compound & space group & system & method & work function φ [eV] \\
\hline
HfIrSn & F-43m & (110) surface, 11.1 Å film & r2SCAN+SOC & 4.17 \\
Pt$_3$Pd$_2$Zn$_4$ (11$\bar{2}$0) surface & No. 164 & film thickness 8.5 Å & OFR2 & 4.84 \\
Pt$_2$GeSi$_2$ (010) surface & No. 11 & film thickness 7.2 Å & HSEsol+SOC & 4.74 \\
CaRuGa2 & R-3m & (11-20) surface, 6.3 Å film & r²SCAN & 3.94 \\
ScV$_2$B$_6$ (10$\bar{1}$0) surface & No. 191 & film thickness 18.1 Å & LDA & 5.80 \\
CaZr$_5$N$_6$ (010) surface & No. 12 & film thickness 9.7 Å & r2SCAN+SOC & 2.65 \\
V$_5$Ga$_3$ (100) surface & No. 119 & film thickness 9.1 Å & r²SCAN & 4.50 \\
PdAu$_2$In (100) surface & No. 119 & film thickness 10.3 Å & PBEsol & 4.74 \\